Formula, Space group, Case, Method, Result
orthorhombic Sc₃SbIn₂F₁₄, Imm2, -, r²SCAN, orientationally averaged effective hole mass (harmonic average) 1.479 m_0
monoclinic C₂CuN₂Se₂, C2/m, -, rVV10, mean atomic volume 18.1 Å³/atom
orthorhombic ordered In₀.₄Al₀.₆P₀.₂As₀.₈, Imm2, "biaxial ε_∥ = +1%, (001) plane", WC, E_strained − E_unstrained 1.443 meV atom⁻¹; mean in-plane normal stress in the tension-positive convention 0.919 GPa
Ga2BPAs2, Imm2, "+3% biaxial strain in the (001) plane, other dimensions held", GGA-PBEsol, calculated bandgap 0.25 eV
orthorhombic Zr₃CuAs, Cmcm, -, GGA-PBEsol, lowest zone-center optical phonon frequency (negative if imaginary) 49.03 1/cm
indium(II) telluride, -, freestanding sheet, LDA, calculated direct band gap 1.742 eV
triclinic C₈H₁₂O₄, P1̄, at a pressure of 8 GPa, r2SCAN+D3(BJ), CBM effective mass 2.61 m_0
rhombohedral ordered CaIrSi₀.₇₅Ge₀.₂₅, R3, -, r²SCAN, enthalpy of formation -0.75 eV/atom
RhFeP2, P21/m, -, GGA-PBEsol, enthalpy of formation -0.76 eV/atom
NbCr3Al2C2, P3m1, -, HSE, enthalpy of formation 0.13 eV/atom
trigonal ordered MoS₀.₅Se₁.₅, P3m1, "biaxial ε_∥ = -3%, (0001) plane", PET-OMat-S+D3(BJ) (machine-learned potential), lowest zone-center optical phonon frequency (negative if imaginary) 26.43 1/cm
triclinic Cd₂NiC₁₀N₄O₈H₁₄Cl₄, P1̄, -, r²SCAN, B_0 20 GPa